{"formula": "TiSi", "sg": "Pnma, #62", "case": "freestanding [010]-oriented nanowire, 1.02 nm in diameter,, modeled as a periodic Ti₁₀Si₁₀ cell of 20 atoms", "xc": "PBEsol on rescaled r²SCAN geometries", "remark": "this method missed its lab check on elements' work functions", "work function [eV]": 3.86}
{"formula": "low-density amorphous InGaZnO₄ (5.53 g/cm³)", "case": "O atom (neighbours Ga at 1.83 Å (which has 4 O), In at 2.14 Å (6 O), Zn at 2.15 Å (4 O), In at 2.59 Å (5 O)), melt-quench model no. 7, without defects, 1 eV smearing, energy calibration from the experimental ZnO peak position", "xc": "r²SCAN with half a core hole", "remark": "such values missed their lab check; a learned potential made the glass", "onset of the O K-edge absorption (where the cross-section reaches 0.25 Mb) [eV]": 531.68, "centroid of the O K-edge absorption (over 528 to 548 eV) [eV]": 538.35, "peak energy of the O K-edge absorption (1st of 3 peaks) [eV]": 533.7, "peak energy of the O K-edge absorption (2nd of 3 peaks) [eV]": 535.7, "peak energy of the O K-edge absorption (3rd of 3 peaks) [eV]": 537.2}